formula  symmetry  functional  formation energy [eV per atom]
NiHfB₄  Cmmm  r2SCAN meta-GGA  -0.57
Y2Te2S  R-3m  r²SCAN+rVV10  -1.79